Calculated properties

r²SCAN run on α-quartz O2Si, F_O–C_Si pair, C1-symmetric defect with net charge 0 finished: mean C–O distance (defect C to 3 O neighbours) = 1.365 Å, d(F–Si) at the defect = 1.577 Å, net μ_spin = 1 Bohr magnetons
RPBE at r2SCAN's lattice run on sapphire (Al2O3), Zn_Al–C_Al pair, C1-symmetric defect with net charge +2 finished: mean C–O distance (defect C to 3 O neighbours) = 1.304 Å